{"formula": "Al₆AsP₅", "sg": "R3, #146", "xc": "HSE06 hybrid DFT", "remark": "doubtful", "refractive index n (λ = 193 nm)": 2.110}
{"formula": "MgHfRhGa", "sg": "F-43m", "xc": "rSCAN", "refractive index n (λ = 193 nm)": 1.411, "optical constant k at λ = 193 nm": 2.328}
{"formula": "Mg4Hf3ZrRh4Ga4", "sg": "P-43m", "xc": "rSCAN", "refractive index n (λ = 193 nm)": 1.303, "optical constant k at λ = 193 nm": 2.276}